compound  space group  system  theory  remark  result
CaF2  Fm-3m  Sn on Ca's site  hybrid DFT (HSE06)  a further charge may be stable  highest stable charge state 2 e; lowest stable net charge -4 e
single gas-phase pair of neutral Br and Pb atoms  -  state: lowest found, energy reference: free atoms  scalar-relativistic PBE0  not checked against measurements; lacks spin-orbit coupling, which matters here  potential energy of interaction with the atoms 1.8 Å apart 6.700 eV; potential energy of interaction with the atoms 2 Å apart 0.630 eV; potential energy of interaction with the atoms 2.2 Å apart -2.106 eV; potential energy of interaction with the atoms 2.4 Å apart -3.181 eV
t-Hf$_{0.5}$Zr$_{0.5}$O$_2$:Ca (P42/nmc) with 3.12% Ca on the cation sublattice and 1.56% charge-compensating V_O on the O sublattice  -  in-plane lattice fixed to the polar phase's (111) plane at -1% biaxial strain, most stable orientation of this phase, one Zr$_{16}$Hf$_{15}$CaO$_{63}$ special quasirandom structure  r²SCAN+rVV10  the tetragonal cell is distorted, and is tetragonal only on average  effective coordination number around Ca 6.5; mean bond length around Ca 2.324 Å; effective coordination number around Hf 6.6; mean bond length around Hf 2.126 Å; effective coordination number around Zr 6.7; mean bond length around Zr 2.150 Å
non-polar orthorhombic (Pbcn) HfO2 with Zr on 25% of the cation sites, with the dopants filling adjacent cation planes in turn, normal to the polar phase's c axis  -  fully relaxed Hf$_{24}$Zr$_8$O$_{64}$ supercell  r²SCAN+rVV10  -  volume per cation site 36.58 Å3
substitutional Te on the Se site in freestanding 1T-SnSe$_2$ monolayer  -  -  hybrid DFT (HSE06)  the defect holds the carrier little better than the perfect sheet does; one charge is never the lowest in HSE06 (negative U); such values missed their lab check  charge-state transition level (1+/0) referenced to the VBM -0.05 eV; charge-state transition level (1+/0) under the CBM 1.57 eV; (+1/0) charge transition level relative to the vacuum level -6.63 eV
reduced-density amorphous InGaZnO$_4$ (ρ = 5.24 g cm⁻³)  -  Zn atom (bonded to 4 O; 3.06 Å from the defect) at an O vacancy (charge +2; the missing O was bonded to 2 In and 2 Zn; nearest metals Zn at 2.3 Å, In at 2.5 Å, Zn at 3.1 Å, Ga at 3.3 Å and In at 3.3 Å)  LAK on r²SCAN geometries  such values missed their lab check; a learned potential made the glass  C_Q(⁶⁷Zn) -33.1 MHz
Cl⁻ production by DEA to gas-phase SbCl$_3$(PH$_3$) with SbCl$_2$(PH$_3$) as the neutral fragment  -  -  B2GP-PLYP-D3(BJ)//ωB97X-D3(BJ)  not checked against measurements  thermodynamic threshold (T = 0 K) -0.16 eV
(2×1)-reconstructed Si(100) carrying one Cl on every dimer atom  -  etch step (*Si)2(*SiCl)Si• + Br2(g) → (*Si)2(*SiCl)SiBr + Br(g) (the dangling bond taking Br from Br2), 1.18 nm² supercell  HSE06-D3(BJ)//r²SCAN+rVV10 with a CCSD(T) cluster correction  not checked against measurements; without the halogen atom's spin-orbit coupling  overall reaction energy, separated reactants to separated products -1.57 eV; reaction energy from the separated reactants to the adsorbed products, before desorption -1.71 eV
t-Hf$_{0.5}$Zr$_{0.5}$O$_2$:Al (P42/nmc) with 6.25% Al on the cation sublattice and 1.56% charge-compensating V_O on the O sublattice  -  in-plane lattice fixed to the polar phase's (111) plane at -2% biaxial strain, most stable orientation of this phase, one Hf$_{15}$Zr$_{15}$Al$_2$O$_{63}$ special quasirandom structure  r²SCAN+rVV10  the tetragonal cell is distorted, and is tetragonal only on average  volume per cation site 33.36 Å3; mean biaxial stress (tension positive) 0.5 GPa
a-HfO$_2$ with a surface OH coverage of 6.7 per nm²  -  reaction O-[C3H9Si]* + Hf(OtBu)4 → O-Hf(OtBu)3* + [C3H9Si]OtBu (Hf(OtBu)4 = tetrakis(tert-butoxo)hafnium) at a full inhibitor layer of (dimethylamino)trimethylsilane (bound by SiMe3(NMe2) + H* → SiC3H9* + C2H7N; 2.5 per nm²), less one molecule per cell,, surface cell area 1.19 nm²  r²SCAN+rVV10  an unconfirmed saddle; one patch of a glass that a learned potential made  smaller reactive Si-O separation at the transition state 1.79 Å; longer forming-or-breaking Si-O distance at the TS 2.20 Å; smaller reactive Hf-O separation at the transition state 2.08 Å; longer forming-or-breaking Hf-O distance at the TS 2.28 Å
few-layer WS$_2$ (N = 3, stacking order AbA BcB AbA)  -  site letters run upward through the stack, cations lowercase and anions uppercase  HSE06 on r²SCAN+rVV10 geometries  not checked against measurements  computed bandgap energy 1.77 eV
gaseous SiF4(PMe3)  -  name: tetrafluoro(trimethylphosphine)silicon  B2GP-PLYP-D3(BJ)//ωB97X-D3(BJ)  not checked against measurements; the ion is at best metastable  vertical detachment energy (VDE) of the anion as a loosely bound fragment complex 2.55 eV
AgAuZn$_2$  Fm-3m, cubic  -  r²SCAN+SOC  not checked against measurements  G/A (ballistic) across (001) 0.864 ×10¹⁵ S/m²; G/A (ballistic) across (110) 0.851 ×10¹⁵ S/m²; G/A (ballistic) across (111) 0.880 ×10¹⁵ S/m²; ballistic conductance per area, mean over all planes 0.864 ×10¹⁵ S/m²
ZrCu$_2$Zn  Fm-3m, cubic  r²SCAN geometry  LAK + Boltzmann transport with a constant mean free path  the same calculation in r2SCAN missed its lab check  effective carrier density derived from the magnitude of the averaged Hall coefficient at 295 K 1.74 ×10²² cm⁻³; Hall-effect mobility at 295 K per nm of carrier mean free path 2.33 cm2/V·s
Cr adatom on free-standing DV-graphene  -  -  r²SCAN+rVV10  not checked against measurements; leaving the opening costs more  penetration barrier through the sheet from the landing site 0.53 eV
clean Pt(111) surface after uptake of 11.2 Cl atoms/nm²  -  0.80 nm² supercell  rev-vdW-DF2//r²SCAN+rVV10  a rebuilt layer, which a real surface needn't reach; r2SCAN+rVV10 missed its lab check on level shifts; r2SCAN+rVV10's magnetism here may be an artefact  electronic work function 7.01 eV; Δφ vs. the unmodified surface 1.08 eV